bare W(110) surface, SiH3(NSi2H6) adsorbed on a full inhibitor layer of aniline (bound by aniline → C6H6N* + ½ H2; 2.0 per nm²), less one molecule per cell,, 1.48 nm² cell | r2SCAN+rVV10 | closest Si···W contact, Si of the molecule to W of the surface: 2.53 angstrom | z-position of the precursor Si relative to the top heavy atom of the undisturbed layer: -0.3 angstrom | net molecular charge in the adsorbed state (Bader partitioning): -1.61 e